Task: estimate the r²SCAN result for crystalline IrNi on amorphous HfSiO4 (remark: a learned potential made the glass; this method failed its lab check).
Answer: effective work function 4.962 eV